Calculated properties

| compound | symmetry | case | method | remark | volume per atom [A^3/atom] |
|---|---|---|---|---|---|
| Li6PO5I | F-43m, cubic | - | SOGGA | - | 11.3 |
| TaV2MoO6 | R3 | - | r²SCAN+rVV10 | doubtful | 10.9 |
| Ga2Sb | P63/mmc | - | PET-OMAD-S (machine-learned potential) | - | 21.4 |
| YHBrI | P6_3mc, hexagonal | - | vdW-DF3-opt1 | - | 23.7 |
| Ga3PAsSb | C222_1, orthorhombic | - | DFT-r2SCAN | - | 23.7 |
| HfZr2Se6 | R-3, rhombohedral | - | HSE06+D3(BJ) | - | 23.7 |
| Mg2Zn3SSe4 | R3m, rhombohedral | under biaxial strain of -0.8% in the (10-10) plane | r²SCAN+D3(BJ) | - | 22.8 |
| HfZrAuCu | Cmm2, orthorhombic | - | DFT-PBEsol | doubtful: it relaxed to a cell whose proportions differ from the given one's by over 8% | 17.9 |
| Rb2H2Te | C2/c, monoclinic | under biaxial strain of -0.8% in the (100) plane | PET-OMat-S (machine-learned potential) | - | 31.7 |
| Ga3Sb3Te4Se2 | P-1 | - | DFT-r2SCAN | - | 28.0 |
| BaCrNiAs2 | I-4m2 | at 4 GPa | optPBE-vdW | - | 20.1 |
| Rb2ScGaBr6 | R-3, rhombohedral | - | vdW-DF3-opt1 | - | 32.8 |
| CuPt3Al8 | Pm-3m, cubic | - | DFT-HSE06 | - | 16.9 |
| CaNbB4 | P6/mmm, hexagonal | - | r²SCAN+SOC | - | 10.4 |
| FeNi7 | Fm-3m, cubic | - | SevenNet-0 (machine-learned potential) | - | 10.8 |
| Ba2SrH3O3Br3 | R3, rhombohedral | - | DFT-PBEsol | - | 20.4 |